{"compound": "Ra2MgTeO6", "space_group": "Fm-3m", "method": "r2SCAN", "zz component of the Ra electric-field-gradient tensor in its principal axis system [×10²¹ V/m²]": 0.00, "zz component of the Mg electric-field-gradient tensor in its principal axis system [×10²¹ V/m²]": 0.00, "zz component of the Te electric-field-gradient tensor in its principal axis system [×10²¹ V/m²]": 0.00, "zz component of the O electric-field-gradient tensor in its principal axis system [×10²¹ V/m²]": 12.5, "electric field gradient asymmetry η at the oxygen nucleus": 0.00, "magnitude of e²qQ/h at the O site [MHz]": 7.71}
{"compound": "monoclinic Th4GeAsSe2", "space_group": "P2/m", "method": "r2SCAN+rVV10", "zz component of the Ge electric-field-gradient tensor in its principal axis system [×10²¹ V/m²]": 1.13, "electric field gradient asymmetry η at the germanium nucleus": 0.49, "magnitude of e²qQ/h at the Ge site [MHz]": 5.37, "highest pure quadrupole resonance frequency of germanium [MHz]": 0.878, "zz component of the As electric-field-gradient tensor in its principal axis system [×10²¹ V/m²]": 1.26, "electric field gradient asymmetry η at the arsenic nucleus": 0.60}
{"compound": "tetragonal Bi2OSe2", "space_group": "P4/nmm", "method": "r2SCAN+rVV10", "zz component of the O electric-field-gradient tensor in its principal axis system [×10²¹ V/m²]": -1.92, "electric field gradient asymmetry η at the oxygen nucleus": 0.00, "magnitude of e²qQ/h at the O site [MHz]": 1.19, "highest pure quadrupole resonance frequency of oxygen [MHz]": 0.357}
{"compound": "Rb2AgMnS4", "space_group": "Fddd", "method": "r2SCAN+rVV10", "zz component of the Mn electric-field-gradient tensor in its principal axis system [×10²¹ V/m²]": 0.93, "electric field gradient asymmetry η at the manganese nucleus": 0.12, "magnitude of e²qQ/h at the Mn site [MHz]": 7.45, "highest pure quadrupole resonance frequency of manganese [MHz]": 2.23, "zz component of the S electric-field-gradient tensor in its principal axis system [×10²¹ V/m²]": -7.87, "electric field gradient asymmetry η at the sulfur nucleus": 0.84}
{"compound": "orthorhombic Li4Gd3Si4 (lithium gadolinium silicide)", "space_group": "Immm", "method": "r2SCAN", "zz component of the Li electric-field-gradient tensor in its principal axis system [×10²¹ V/m²]": 0.06, "electric field gradient asymmetry η at the lithium nucleus": 0.35, "magnitude of e²qQ/h at the Li site [MHz]": 0.057, "highest pure quadrupole resonance frequency of lithium [MHz]": 0.029}
{"compound": "monoclinic Li4RaB2N4", "space_group": "C2/c", "method": "r2SCAN", "zz component of the Ra electric-field-gradient tensor in its principal axis system [×10²¹ V/m²]": -28.7, "electric field gradient asymmetry η at the radium nucleus": 0.02, "zz component of the B electric-field-gradient tensor in its principal axis system [×10²¹ V/m²]": -3.56, "electric field gradient asymmetry η at the boron nucleus": 0.02, "magnitude of e²qQ/h at the B site [MHz]": 3.49, "highest pure quadrupole resonance frequency of boron [MHz]": 1.75}
{"compound": "Co2AlGe2", "space_group": "P-3m1", "method": "r2SCAN", "zz component of the Co electric-field-gradient tensor in its principal axis system [×10²¹ V/m²]": 1.26, "electric field gradient asymmetry η at the cobalt nucleus": 0.00, "magnitude of e²qQ/h at the Co site [MHz]": 12.8, "highest pure quadrupole resonance frequency of cobalt [MHz]": 2.74, "zz component of the Al electric-field-gradient tensor in its principal axis system [×10²¹ V/m²]": 4.09, "electric field gradient asymmetry η at the aluminum nucleus": 0.00}
{"compound": "tetragonal ScZr5Zn4 intermetallic", "space_group": "P4/mmm", "method": "r2SCAN", "zz component of the Sc electric-field-gradient tensor in its principal axis system [×10²¹ V/m²]": -0.09, "electric field gradient asymmetry η at the scandium nucleus": 0.00, "magnitude of e²qQ/h at the Sc site [MHz]": 0.462, "highest pure quadrupole resonance frequency of scandium [MHz]": 0.099}
{"compound": "monoclinic RbCrSnTe3 (rubidium chromium tin telluride)", "space_group": "P2_1/m", "method": "r2SCAN+rVV10", "zz component of the Rb electric-field-gradient tensor in its principal axis system [×10²¹ V/m²]": -3.32, "electric field gradient asymmetry η at the rubidium nucleus": 0.04, "magnitude of e²qQ/h at the Rb site [MHz]": 10.7, "highest pure quadrupole resonance frequency of rubidium [MHz]": 5.37, "zz component of the Cr electric-field-gradient tensor in its principal axis system [×10²¹ V/m²]": 0.57, "electric field gradient asymmetry η at the chromium nucleus": 0.64}
{"compound": "cubic Sr2InTaO6 (strontium indium tantalum oxide)", "space_group": "Fm-3m", "method": "r2SCAN", "zz component of the Sr electric-field-gradient tensor in its principal axis system [×10²¹ V/m²]": 0.00, "zz component of the In electric-field-gradient tensor in its principal axis system [×10²¹ V/m²]": 0.00, "zz component of the Ta electric-field-gradient tensor in its principal axis system [×10²¹ V/m²]": 0.00, "zz component of the O electric-field-gradient tensor in its principal axis system [×10²¹ V/m²]": 2.36, "electric field gradient asymmetry η at the oxygen nucleus": 0.00, "magnitude of e²qQ/h at the O site [MHz]": 1.46}
{"compound": "orthorhombic LiSc2TaN4 (lithium scandium tantalum nitride)", "space_group": "Fmm2", "method": "r2SCAN", "zz component of the Li electric-field-gradient tensor in its principal axis system [×10²¹ V/m²]": 0.19, "electric field gradient asymmetry η at the lithium nucleus": 0.09, "magnitude of e²qQ/h at the Li site [MHz]": 0.184, "highest pure quadrupole resonance frequency of lithium [MHz]": 0.092, "zz component of the Sc electric-field-gradient tensor in its principal axis system [×10²¹ V/m²]": 1.62, "electric field gradient asymmetry η at the scandium nucleus": 0.03}
{"compound": "Zn(OH)F", "space_group": "Pnma", "method": "r2SCAN", "zz component of the F electric-field-gradient tensor in its principal axis system [×10²¹ V/m²]": -5.09, "electric field gradient asymmetry η at the fluorine nucleus": 0.45}